DFT results

Compound & Space group & Theory & Result \\
\hline
Sr$_{2}$NiCu & R3m & MACE-MPA-0 (machine-learned potential) & Hill shear modulus 12.97 GPa; Young's modulus E in the Hill approximation 33.36 GPa; elastic stiffness c11 58.51 GPa; elastic stiffness c12 21.23 GPa; elastic stiffness c13 11.51 GPa; elastic stiffness c33 37.53 GPa \\
Zr$_{3}$ScAu$_{4}$ & I4mm & MACE-MPA-0 (machine-learned potential) & heat of formation -0.53 eV per atom \\